Simulation summary

HSE06@PBE run on monoclinic C₂SiN₄ (Pm, #6) finished: theoretical band gap Eg = 4.08 eV